Computed values

## LaIr2O6 (space group P-31m), neutral O vacancy
r2SCAN results
total magnetic moment change ΔM upon vacancy formation: 0.00 μ_B

## monoclinic GdMoN3 (gadolinium molybdenum nitride) (space group C2/c), neutral nitrogen vacancy defect
r2SCAN results
total magnetic moment change ΔM upon vacancy formation: 1 μ_B

## monoclinic Co8Mn7CrS16 (cobalt manganese chromium sulfide) (space group P2), neutral sulfur vacancy defect
r2SCAN results
total magnetic moment change ΔM upon vacancy formation: 2 μ_B

## tetragonal Hf3TaNi4GaSn3 (space group P-42m), neutral nickel vacancy defect
r2SCAN results
total magnetic moment change ΔM upon vacancy formation: 0.00 μ_B

## rhombohedral B9C3N8 (space group R-3m), neutral nitrogen vacancy defect
r2SCAN results
total magnetic moment change ΔM upon vacancy formation: 0.00 μ_B

## orthorhombic Ba3Ge2Si2Se (space group Pnma), neutral selenium vacancy defect
r2SCAN results
total magnetic moment change ΔM upon vacancy formation: 0.00 μ_B

## tetragonal Li5SbTe (space group P4/mmm), neutral tellurium vacancy defect
r²SCAN+rVV10 results
total magnetic moment change ΔM upon vacancy formation: 0.00 μ_B

## triclinic Gd3CuO6 (gadolinium copper oxide) (space group P-1), neutral oxygen vacancy defect
r2SCAN results
total magnetic moment change ΔM upon vacancy formation: 2 μ_B